Ge2Ta2O9 [R-3c], temperature: 300, grain: 20
functional: HSE06
lattice thermal conductivity along the most conductive direction at 300 K from the Boltzmann transport equation with HSE06: 9.66 W m⁻¹ K⁻¹
direction-averaged LTC in the isotopically pure limit at 300 K (phonon BTE at the HSE06 level): 8.56 W m⁻¹ K⁻¹
relative weight of the four-phonon channel in the scattering of phonons that carry heat, from HSE06-based Boltzmann transport at 300 K: 5.0 %
phonon mean-free-path at a normalised accumulated thermal conductivity of 0.5 at 300 K (Peierls–Boltzmann equation, HSE06): 107.5 nm
300 K lattice thermal conductivity (LTC) along a from the Peierls–Boltzmann equation using HSE06: 7.96 W m⁻¹ K⁻¹
κ_ph,b (300 K, HSE06 BTE): 7.96 W m⁻¹ K⁻¹

ZrTiRu₂Rh₂Al₂ [R3m], temperature: 300
functional: HSE06
lattice thermal conductivity along the most conductive direction at 300 K from the Boltzmann transport equation with HSE06: 24.09 W m⁻¹ K⁻¹
direction-averaged LTC in the isotopically pure limit at 300 K (phonon BTE at the HSE06 level): 26.20 W m⁻¹ K⁻¹
relative weight of the four-phonon channel in the scattering of phonons that carry heat, from HSE06-based Boltzmann transport at 300 K: 3.0 %
phonon mean-free-path at a normalised accumulated thermal conductivity of 0.5 at 300 K (Peierls–Boltzmann equation, HSE06): 55.0 nm
300 K lattice thermal conductivity (LTC) along a from the Peierls–Boltzmann equation using HSE06: 24.09 W m⁻¹ K⁻¹
κ_ph,b (300 K, HSE06 BTE): 24.09 W m⁻¹ K⁻¹